Relaxed structures from a DFT study of the gas-phase ligand exchange RuH2F3 + AlH3 → RuH3F2 + AlH2F

They can include metastable forms and fragments. Learned potentials proposed many of the starting structures.

A free molecule (3 F, 2 H and 1 Ru atoms, doublet), relaxed in ωB97X-D3(BJ):
6
pbc="F F F"
Ru 0.162 -0.102 -0.122
F 1.84 0.375 -0.577
F -0.816 -1.653 -0.53
F -0.041 1.513 0.819
H -0.118 -0.639 1.288
H -1.027 0.506 -0.877

A free molecule (2 F, 3 H and 1 Ru atoms, doublet), relaxed in ωB97X-D3(BJ):
6
pbc="F F F"
Ru -0.307 -0.243 0.2
F -0.866 0.876 1.612
F -0.413 -1.769 -0.903
H 0.273 0.374 -1.119
H 1.17 -0.372 0.605
H 0.142 1.135 -0.396
